Computed values

r2SCAN gives Ca11Al14O32 (C2) a formation energy of -3.30 eV/atom. r2SCAN+rVV10 gives Rb2AgNbS4 (Fddd) a formation energy of -1.19 eV/atom. r2SCAN gives the (001) surface of Sr3Zr2O7 (Fmm2) a surface energy of 1.06 J/m2. r2SCAN+rVV10 gives the perovskite-type EuRh3B (310) surface a surface energy of 2.33 J/m2. r2SCAN predicts that inverse Heusler Fe2CoSi has a surface energy of the lowest termination of the easiest face of 2.04 J/m² and a work function of the lowest termination of the easiest face of 4.67 eV. r2SCAN+rVV10 gives Hg2ZnTe3 (Imm2) a formation energy of -0.28 eV/atom. r2SCAN+rVV10 predicts that La2Au3Sb (Pmm2) has a volume of 25.3 Å³/atom. r2SCAN predicts that La2Ir2Cu (Immm) has a volume of 21.4 Å³/atom. the study of a defect (r2SCAN, against HSE06's band edges) predicts that Pd incorporated on the Bi sublattice in orthorhombic BiNbO4 has a defect's formation energy in mid-gap, under the growth that favours it of 1.58 eV. r2SCAN predicts that the (111) surface of Be15VO16 (P1) has a surface energy of 1.18 J/m2. r2SCAN predicts that V2TcOs (Fm-3m) has a formation energy of -0.42 eV/atom. r2SCAN predicts that the CaPtCd (100) surface (Pnma) has a surface energy of 0.96 J/m2. r2SCANh predicts that NaBa8Zn7As8F8 (I-4m2) has a formation energy of -2.13 eV/atom. r2SCAN+rVV10 gives In2Se (P-3m1) a shear modulus of 18 GPa and a Young's modulus of 47 GPa. r2SCAN predicts that K2Au3 (Immm) has a shear modulus of 17 GPa and a Young's modulus of 44 GPa. r2SCAN predicts that NaGaP (C2/m) has a density of 3.21 g/cm³, an energy above competing phases of -11 meV/atom and a cohesive energy of 2.94 eV/atom. HSE06, as a correction to r2SCAN gives the pyrochlore Y2Mn2O7 (211) surface (remark: a learned potential puts a cut that couldn't be used 0.44 J/m² lower) an electron affinity by HSE06 of 3.99 eV and an ionisation energy by HSE06 of 6.69 eV. r2SCAN gives the Ba2CaWO6 (100) surface (I4/m) an ionization potential of 5.33 eV. r2SCAN+rVV10 predicts that CsBi4Se7 (C2/m) has a formation energy of -0.57 eV/atom. r2SCAN, from the Fermi surface gives BaCu9Ge4 (I4/mcm) a mean plasma frequency of 3.27 eV. r2SCAN+rVV10 predicts that CdInAlS4 (I-4) has a volume of 24.2 Å³/atom. r2SCAN+D4 gives the SbTe2 (20-21) surface (P-3m1) a work function of 4.79 eV. r2SCAN+rVV10 gives TiTe5 (Cmcm) a volume of 31.9 Å³/atom. r2SCAN predicts that RaSc2O4 (Pnma) has a volume of 13.9 Å³/atom. r2SCAN predicts that the (10-12) surface of Sc9Al3N2 (P-3m1) has a surface energy of 1.57 J/m2. HSE06 predicts that CsAsTeO6 (Imma) has a calculated least direct gap of 2.37 eV, a calculated band gap with spin-orbit coupling of 1.97 eV, a density of 6.01 g/cm³ and an energy above competing phases of 62 meV/atom. r2SCAN+rVV10 predicts that Ca2TiN2 (P-3m1) has a formation energy of -1.26 eV/atom. r2SCAN+D4 predicts that Y4As3 (I-43d) has a volume of 23.5 Å³/atom. r2SCAN gives the Ca4Ti3SnSi4O20 (11-2) surface (P-1) an ionization potential of 6.82 eV. r2SCAN+rVV10 predicts that the Y2SnSb (101) surface (Cmcm) has a surface energy of 0.87 J/m2. G0W0 with the Bethe-Salpeter equation (from r2SCAN) predicts that RbSbB2O6 (Pmn2_1) has an energy of the lowest direct exciton by G0W0 and the Bethe-Salpeter equation of 5.80 eV and a calculated binding energy of the exciton that the optical gap counts of 1.06 eV. r2SCAN gives ZrTaC2 (R-3m) a mean linear thermal expansion at 300 K in the full quasi-harmonic approximation by r2SCAN of 6.0 10⁻⁶/K and a share of the positive part of the expansion at 300 K that modes with a negative Grüneisen parameter cancel, by r2SCAN of 0.00 %.